At the DFT-LDA level, hexagonal Sc₂Cd (P6₃/mmc, hexagonal) shows an electronic density of states near the Fermi level (within about 0.2 eV) of 0.893 states/eV per atom.
At the r2SCAN-L level, Ba2Rh4Ga2AsP (Amm2) shows an electronic density of states near the Fermi level (within about 0.4 eV) of 0.332 states/eV per atom.